compound & space group & case & method & average nearest-neighbor distance ⟨d$_{NN}$⟩ [angstrom] & average of the 6 shortest interatomic distances from the V site [angstrom] \\
\hline
ZrVC$_2$ & P4/mmm, no. 123 & at the lattice parameters of ZrTaC$_2$ & PBEsol & 2.265 & 2.273 \\